Simulation summary

Q: What does DFT-r2SCAN give for CaCu₃Ge (space group Cmcm, #63)?
A: The worst-axis ρ_0λ is 16.3 ×10⁻¹⁶ Ω m².

Q: What does r²SCAN+U give for FeIn(AsO₄)₂ (space group I4̄m2, #119)?
A: The shortest As–O bond length is 1.68 Å, the shortest Fe–O bond length is 2.11 Å and the shortest In–O bond length is 2.15 Å.

Q: What does DFT-r2SCAN give for Ca₂AgAl₄Si₃ (space group P4̄m2, #115)?
A: The per-atom electron population of the occupied Ag(4d) states is 9.7, the band center ε_4d − E_F of occupied Ag states is -6.13 eV, the per-atom electron population of the occupied Al(3p) states is 2.3, the band center ε_3p − E_F of occupied Al states is -4.40 eV, the per-atom electron population of the occupied Si(3p) states is 3.2 and the band center ε_3p − E_F of occupied Si states is -4.03 eV.

Task: estimate the DFT-r2SCAN result for SrCuSF (space group P4/nmm, #129).
Answer: main component V_zz of the EFG tensor at Sr -0.046 ×10²¹ V/m², asymmetry parameter of the electric field gradient at Sr 0.00, unsigned quadrupole coupling constant (QCC) of Sr 0.337 MHz, highest nuclear quadrupole resonance frequency of strontium 0.056 MHz, main component V_zz of the EFG tensor at Cu 0.46 ×10²¹ V/m² and asymmetry parameter of the electric field gradient at Cu 0.00

Q: What does DFT-r2SCAN give for Sc₅P₄O (space group I4, #79)?
A: The interband contribution to ε_2 at 0.5 eV is 11, the interband contribution to ε_2 at 0.75 eV is 11, the interband contribution to ε_2 at 1 eV is 4.1, the interband contribution to ε_2 at 1.25 eV is 2.7, the interband contribution to ε_2 at 1.5 eV is 6.2 and the interband contribution to ε_2 at 2 eV is 10.

Task: estimate the r²SCAN+rVV10 result for Cs₃AgO₂ (space group Pnnm, #58).
Answer: energy above the convex hull 23 meV atom⁻¹, cohesive energy per atom 2.94 eV/atom and D_calc 5.32 g/cm^3

Q: What does DFT-r2SCAN give for Sc4SbS2 (space group Cmcm) (remark: metallic, and in good metals electrons carry most of the heat)?
A: The electron thermal conductivity at room temperature via the Wiedemann–Franz relation (PBEsol including spin–orbit interaction) is 10 W m-1 K-1, the ratio of bulk to shear moduli (K/G) is 1.92, the longitudinal acoustic velocity is 6.04 km/s, the transverse elastic wave velocity v_t is 3.35 km/s, the average sound velocity is 3.73 km/s, the θ_D is 406 K and the κ_L,min is 0.95 W m-1 K-1.

Q: What does r²SCAN+U give for Li₅CrBr₂Cl₆ (space group Cmmm, #65)?
A: The mean atomic volume is 20.1 Å³/atom.

Task: estimate the r²SCAN+rVV10 result for KAgHfCl₆ (space group P3̄1c, #163).
Answer: average K Bader charge 0.88 e, average Ag Bader charge 0.64 e, average Hf Bader charge 2.52 e and average Cl Bader charge -0.67 e

Q: What does r²SCAN+U give for Na₂CaVCl₆ (space group R3, #146)?
A: The energy above the convex hull is 27 meV atom⁻¹ and the D_calc is 2.40 g/cm^3.

Q: What does DFT-r2SCAN give for LaCeCu2O2Te2 (space group P4mm)?
A: The per-atom electron population of the occupied Ce(4f) states is 1.2, the occupied Ce 4f band centre relative to the VBM is -0.60 eV, the per-atom electron population of the occupied Cu(3d) states is 9.8, the occupied Cu 3d band centre relative to the VBM is -2.93 eV, the per-atom electron population of the occupied O(2p) states is 4.7 and the occupied O 2p band centre relative to the VBM is -4.63 eV.

Task: estimate the DFT-HSE06 result for Na3PtH4 (space group Cmcm).
Answer: theoretical energy gap including spin-orbit interaction 0.00 eV

Task: estimate the r²SCAN+rVV10 result for FrYbTe₂ (space group R3̄m, #166).
Answer: ΔE_f -1.44 eV/atom

Task: estimate the DFT-r2SCAN result for LaVSe₃ (space group Pnma, #62).
Answer: average La Bader charge 1.84 e, average V Bader charge 1.37 e and average Se Bader charge -1.07 e

Task: estimate the r²SCAN+U result for Li2MgCrF6 (space group P1).
Answer: theoretical minimum direct band gap 2.39 eV

Task: estimate the DFT-r2SCAN result for RuPtGa₂ (space group P4/mmm, #123).
Answer: worst-axis ρ_0λ 16.8 ×10⁻¹⁶ Ω m²